SrPd₂Al₂ intermetallic (space group P4/nmm), (103) slab by learned potential, on a structure that it relaxed and DFT didn't -> hydrogen adsorption energy predicted by a machine-learning interatomic potential on a structure optimised by the potential rather than by DFT -0.45 eV, E_ads of CO (MLIP energy and geometry, no DFT relaxation) -0.75 eV, MLIP-predicted ΔE_H* − ΔE_CO* on a structure relaxed with the MLIP only 0.30 eV